Task: estimate the DFT-PBEsol result for diffusion of the pair of substitutional Sb and a vacancy on Si sites along the (110) twin boundary in MnP-type NiSi (remark: not checked against measurements).
Answer: segregation energy from the same defect in bulk NiSi (negative if bound) -0.94 eV